{"formula": "rhombohedral AuPd₃P₈", "sg": "No. 148", "xc": "rev-vdW-DF2", "density of states within about 0.4 eV of the Fermi level [states/eV per atom]": 0.354}
{"formula": "triclinic RuY₆I₁₀", "sg": "No. 2", "case": "neutral interstitial Ar (Arᵢ), 34-atom cell", "xc": "r2SCAN50", "theoretical gap between filled and empty levels [eV]": 2.663}
{"formula": "ScTi3", "sg": "Pmmn", "case": "neutral Sc-on-Ti antisite (site 1 of 2), 32-atom cell", "xc": "SCAN+rVV10", "density of states within about 0.4 eV of the Fermi level [states/eV per atom]": 1.161}
{"formula": "orthorhombic MoTiW₂S₈", "sg": "No. 25", "xc": "DFT-PBEsol", "density of states within about 0.4 eV of the Fermi level [states/eV per atom]": 0.282}
{"formula": "MoNb₂Ti₄", "case": "(001)-oriented film, about 12 Å thick ({11-20} on the underlying hexagonal axes), with Ta for the outermost Nb", "xc": "v2-sregTM", "density of states within about 0.2 eV of the Fermi level [states/eV per atom]": 1.405}
{"formula": "Ta2W", "sg": "C2/m", "case": "Nb substituting for W, 1 in 12", "xc": "DFT-r2SCAN", "substitution energy [eV]": 0.22}
{"formula": "orthorhombic IrLa₃O₇", "sg": "No. 63", "case": "Ru replacing Ir (RuIr), 1 in 4", "xc": "DFT-r2SCAN", "density of states within about 0.4 eV of the Fermi level [states/eV per atom]": 0.171, "spin polarisation near the Fermi level [%]": -78.53, "net spin moment of the cell [μB]": 9, "largest spin moment on one atom [μB]": 1.737}
{"formula": "hexagonal PdSrP (112̄0) surface", "sg": "No. 187", "case": "10.2 Å film", "xc": "DFT-r2SCAN", "theoretical band gap [eV]": 0.00}
{"formula": "B19 RhMo (100) surface", "sg": "No. 51", "case": "13.1 Å film", "xc": "HSE03", "density of states within about 0.2 eV of the Fermi level [states/eV per atom]": 0.684}
{"formula": "cubic Zn₂AuTi", "sg": "No. 216", "xc": "DFT-PBEsol", "formation energy [eV/atom]": -0.28}
{"formula": "CdZn2SSe2", "sg": "I-4m2", "case": "(100) surface, 10.0 Å film", "xc": "DFT-r2SCAN", "theoretical smallest direct gap [eV]": 1.976}
{"formula": "tetragonal ZnFeTa₄", "sg": "No. 124", "case": "neutral Fe-on-Zn antisite (FeZn), 24-atom cell", "xc": "DFT-r2SCAN", "mean outward shift of the defect site's first shell of neighbours [Å]": -0.069, "largest shift of a host atom [Å]": 0.095}
{"formula": "Ba2AgZn3Sb4", "sg": "P-4m2", "xc": "HSE12s", "remark": "doubtful", "density of states within about 0.4 eV of the Fermi level [states/eV per atom]": 0.238}
{"formula": "BaCu3S3", "sg": "R-3", "xc": "DFT-HSE06", "density of states within about 0.4 eV of the Fermi level [states/eV per atom]": 0.471}
{"formula": "tetragonal Al₂ZnPtCa", "sg": "No. 107", "xc": "r2SCAN+D3(BJ)-ATM", "density of states within about 0.4 eV of the Fermi level [states/eV per atom]": 0.447}
{"formula": "orthorhombic AuInAg₆", "sg": "No. 25", "xc": "SG4", "density of states within about 0.4 eV of the Fermi level [states/eV per atom]": 0.285}
{"formula": "half-Heusler TiPtGe", "sg": "F-43m", "case": "Bi substituting for Pt, 12.5% Bi", "xc": "DSH", "remark": "doubtful: the moment doesn't fit the electron count, so bands are partly filled on this k-mesh", "theoretical gap between filled and empty levels [eV]": 0.000, "net spin moment of the cell [μB]": 3.25, "largest spin moment on one atom [μB]": 0.879}
{"formula": "cubic Mg₈SiSn₃", "sg": "No. 221", "case": "In replacing Sn (InSn), 1 in 6", "xc": "DFT-r2SCAN", "lattice constant a [Å]": 6.659, "mean distance from the doped site to its 8 nearest neighbours [Å]": 2.875, "change in volume per atom [%]": 0.148}
{"formula": "Ca6GaAu7", "sg": "R3", "case": "close pair", "xc": "DFT-r2SCAN", "density of states within about 0.4 eV of the Fermi level [states/eV per atom]": 0.433}
{"formula": "trigonal MoTa₂Si₂C₅", "sg": "No. 156", "case": "Ga replacing Si (GaSi) (site 1 of 2), 1 in 8", "xc": "r2SCAN-L", "remark": "doubtful: it includes the strain energy of another functional's geometry", "substitution energy [eV]": 0.41}
{"formula": "trigonal Zn₂Cd₂SSe₃", "sg": "No. 156", "xc": "DFT-r2SCAN", "lattice constant a [Å]": 4.111, "lattice constant c [Å]": 13.59}
{"formula": "Sr2Ba3CaN2Sb2", "sg": "Fmmm", "xc": "DFT-PBEsol", "volume [Å³/atom]": 28.8}
{"formula": "monoclinic MoRb₂O₄", "case": "S replacing O (SO) (site 1 of 3), 1 in 16", "xc": "HSE06@PBE", "theoretical widest gap near the Fermi level [eV]": 4.742, "theoretical gap between filled and empty levels [eV]": 4.742}
{"formula": "orthorhombic Y₃O₄Br", "sg": "No. 63", "case": "S replacing Br (SBr), 1 in 4", "xc": "RS-DDH", "theoretical widest gap near the Fermi level [eV]": 3.570, "theoretical gap between filled and empty levels [eV]": 2.742, "net spin moment of the cell [μB]": 1, "largest spin moment on one atom [μB]": 0.813}